Computed values

Compound & System & Theory & Remark & Result \\
\hline
hydroxylated rutile SnO$_2$(110) with 4.7 terminal and 4.7 bridging OH per nm² & Sn atom (in C4H12N2Sn; bonded to 2 N, and to 2 O of the surface) of the adsorbed product of the step O-H* + O-Sn(NMe2)3* → (O)2Sn(NMe2)2* + HNMe2 (earlier: Sn(NMe2)4 binds at O-H and loses NMe2 as HNMe2), at a coverage of 0.78/nm² & r²SCAN on r²SCAN+rVV10 geometries & the product may have lower forms & Q$_{Bader}$ of Sn (ground state) 2.21 e; Sn Bader charge (core-hole state, incl. hole charge) 2.44 e; extra electrons in the adsorbate's Bader volumes with the core hole relative to the ground state (overestimate of charge transfer) 0.36 \\
elementary step CH$_3$CH$_2$I* → CH$_3$CHI* + H* on I-covered Ru(0001) with 4.9 preadsorbed I atoms per nm² & simulation cell of 1.02 nm² in the surface plane & RPBE//rev-vdW-DF2 & - & reverse activation energy relative to the separately adsorbed products 0.55 eV \\